Calculated properties

At the HSE06 ΔSCF on r2SCAN geometries level, an O atom (of a hydroxyl; neighbours Ga at 2.05 Å (which has 6 O), Ga at 2.12 Å (5 O), In at 2.25 Å (5 O); H at 0.972 Å; 0.97 Å from the defect) at an O vacancy holding two H (charge +2; as one H on metal and a hydroxyl; the missing O was bonded to 2 In and 2 Ga; nearest metals Ga at 1.9 Å, Ga at 2.4 Å, In at 2.5 Å, In at 3.0 Å and In at 3.4 Å) in In-Ga-Zn oxide (amorphous, 2:3:1 metal atomic ratio) (remark: a learned potential made the glass; without the cell's charged background, about 0.2 eV higher per unit of positive charge) shows an O 1s core-level binding energy shift relative to the O average in the defect-free film of 1.46 eV.

At the HSE06 ΔSCF level, a Si atom (bonded to 2 O at 1.65 to 1.68 Å, 1 N at 1.79 Å and 1 Si at 2.43 Å; 2.1 Å from the defect's centre; 1.5 Å into the amorphous Si4O5N2 from the interface) at an O vacancy with added H (charge +1; 0.1 Å into the Si from the interface) in a stack of Si4O5N2/Si(001) (remark: atoms' shifts narrowly missed their lab check; one small model of the interface; the frozen core made Si's shifts 12% too large in test molecules) shows a Si 2p chemical shift relative to the same atom in the absence of the defect of -0.32 eV.

According to harmonic transition-state theory on optB88-vdW//rev-vdW-DF2, the reaction Ru(cyclo[C(C(CH3)2)CHCHC(CH3)CHCH])(chd)* → Ru(chd)* + cyclo[C(C(CH3)2)CHCHC(CH3)CHCH]* on Ru(10-11) (chd: 1,3-cyclohexadiene) (remark: the same calculation in rev-vdW-DF2 missed its lab check on barriers; an adsorbate's ring lies on the surface, and has nearly left its metal; the saddle has no imaginary mode on a rigid slab; the barrier may be too low, as DFT didn't follow the whole path) has a log10(k_f/s⁻¹) at 200 °C of 6.4, a log10(k_f/s⁻¹) at 300 °C of 7.5, a log10(k_f/s⁻¹) at 400 °C of 8.3 and a log10 of the reverse rate coefficient in s⁻¹ per surface site at 300 °C, for unit coverages of the reacting species of 3.0.

According to r2SCAN-D4/SMD//B3LYP-D4, Si-H bond cleavage in SiF3-H by HF in the presence of H3O⁺ in water (associative route in 1 M pre-associated etchant with 3 extra explicit solvent waters) (remark: this method missed its lab check) has a free energy of activation ΔG_act (25 °C, max. rise from reactants or any prior minimum) of 63.3 kJ mol⁻¹ and a log10 of the Eyring rate constant per bond (s⁻¹) at 25 °C and 1 M preassociated etchant of 1.7.

At the level of a mean-field microkinetic model on r2SCAN+rVV10//rev-vdW-DF2 (worse than guessing on published processes), thermal ALD of molybdenum films on Mo(111) from MoO2Cl2, with NH3 as the second reactant (doses: 10 Pa for 2 s then 100 Pa for 10 s, with 5 s purges) (remark: this model missed its lab check; a real surface may go on oxidising; saturation is unsure, as dense layers rebuild the surface; no growth of Mo, with solid MoO2 favoured; that may be false, as this functional puts deposition too far uphill) shows a net growth per cycle (GPC) of Mo at 200 °C of 0.00 atoms/nm².

At the HSE06 on r2SCAN geometries level, an H atom (neighbours Ga at 1.61 Å (which has 3 O), Zn at 2.16 Å (4 O), In at 2.26 Å (5 O); nearest O at 2.42 and 2.67 Å) at an O vacancy holding one H (charge 0; as H on metal; the missing O was bonded to 1 In, 2 Ga and 1 Zn; nearest metals Ga at 1.8 Å, Zn at 2.1 Å, In at 2.3 Å, Ga at 2.4 Å and In at 3.3 Å) in amorphous InGaZnO4 (remark: not checked against measurements; a learned potential made the glass; it may ionize in a larger cell; this form is never the stable one in HSE06) shows a Fermi contact term of the ¹H hyperfine interaction of 5.5 MHz, a principal hyperfine parameter A_ii of ¹H (smallest in magnitude) of 4.7 MHz, a principal ¹H hyperfine coupling constant of intermediate magnitude of 5.2 MHz and a principal value of A(¹H) with the largest magnitude of 6.6 MHz.

According to harmonic transition-state theory on rev-vdW-DF2, the reaction W(CH3)6* → W(CH2)(CH3)5* + H* on Si-terminated tetragonal WSi2(112) precovered with 4.8 I per nm² (1.24 nm² cell) (remark: this method missed its lab check on clean surfaces' barriers; the surface itself rearranges; the layer rearranges into a higher form than its reference, and a lower one may exist; a lower path, on which other bonds change too, may exist; only an estimate, as no saddle converged; may be too fast, as any rise to the separated fragments isn't counted) has a log10(k_f/s⁻¹) at 200 °C of -14.0, a log10(k_f/s⁻¹) at 300 °C of -9.5, a log10(k_f/s⁻¹) at 400 °C of -6.3 and a log10 of the reactive uptake coefficient at 300 °C, excluding site blocking by the layer of -23.1.

According to RPBE, diffusive transport of tungsten along the Σ3[1-10](112) symmetric tilt GB in rhodium (fcc) (remark: the same calculation in r2SCAN missed its lab check) has an energy difference between substitutional W and the most stable state of W there of 0.00 eV, an E(W_Rh + V_Rh pair) − E(most stable W state there) of 1.35 eV and a W interstitial(cy) energy relative to the W ground-state configuration there of 2.51 eV.

According to HISS, interstitial H near the GeO2/Ge(001) interface (2.5 Å deep in the Ge from interface 2, bonds to 1 O at charge +1 vs. 1 Ge at charge -1) (remark: one site in one model; includes a wider rearrangement of the stack; not converged with the cell's size; its depth differs with its charge; the same calculation in HSE06 missed its lab check) has a U_eff = E(q+1) + E(q−1) − 2E(q) at q = 0 of -0.29 eV.

At the optB88-vdW//rev-vdW-DF2 level, SiH3 adsorbed on Si-terminated PtSi(011) (b < a < c) precovered with 15.8 Si nm⁻² (slab cell with a surface area of 1.58 nm²) (remark: the same calculation in rev-vdW-DF2 missed its lab check on clean surfaces; the surface itself rearranges; the layer rearranges into a lower form than its reference; the search may have missed a lower arrangement of the layer) shows a ΔE_form (ref. SiH4(g) and H2(g)) of -1.02 eV and a coverage-induced change in adsorption energy from the clean surface (positive if weaker) of -0.11 eV.

At the r2SCAN with semicore states level, an O atom (bonded to 1 In and 2 Ga at 1.82 to 2.11 Å) (the lower in coupling of 2 such) in amorphous indium gallium oxide with an atomic In:Ga ratio of 1:5 (defect-free, melt-quenched sample 6) (remark: such values missed their lab check; a learned potential made the glass) shows a ¹⁷O quadrupole coupling constant (C_Q) of 4.65 MHz.

At the r2SCAN ΔSCF on r2SCAN+rVV10 geometries level, a Cl atom (in ClOW; bonded to W, and to W of the surface) of reacted WOCl4 (split into ClOW (on W) and 3 × Cl (on W)) on pristine W(110) (at a coverage of 0.88/nm²) (remark: its lab check passed, but had no case like this; other products may be lower) shows a Cl 2p3/2 binding energy (referenced to the Fermi level, calibrated to one measured line) of 199.00 eV.